Computed values

PBEsol run on InGa4P2Sb3 (I-4m2) finished: formation enthalpy = -0.16 eV/atom
LDA run on Sc3N2 (R-3m) finished: formation enthalpy = -1.94 eV/atom
PBEsol run on LuBiO3 (#148), under 2 GPa (remark: without LO-TO splitting) finished: highest Γ-point phonon frequency = 558 cm-1
AM05 run on Zr2TiAuN (#123), constrained to the Zr2VAuN lattice finished: near-Fermi-level density of states (DOS, window half-width ≈ 0.2 eV) = 0.906 states/eV per atom, spin polarisation in the vicinity of the Fermi level = -6.57 %, maximum atom-resolved spin moment = 0.209 μB